DFT results

crystal  system  functional  remark  binding energy (positive if bound) relative to 2 separate atoms of interstitial F 6.8 Å into the amorphous HfSiO4 (Fermi level at the VBM of Si) [eV]  binding energy (positive if bound) relative to 2 separate atoms of interstitial F 6.8 Å into the amorphous HfSiO4 (Fermi level at mid-gap of Si) [eV]  binding energy (positive if bound) relative to 2 separate atoms of interstitial F 6.8 Å into the amorphous HfSiO4 (Fermi level at the CBM of Si) [eV]
O vacancy decorated with 2 F atoms in the interfacial region of HfSiO₄ on Si(001)  0.4 Å inside the amorphous HfSiO₄ layer from interface 1, the top (001) Si face  HSE  one site in one model; not checked against measurements  1.66  0.54  -0.59